| Crystal | Symmetry | Functional | Atomic volume [Å^3/atom] |
|---|---|---|---|
| GaIn3As2PSb | Pm | DFT (r2SCAN) | 28.0 |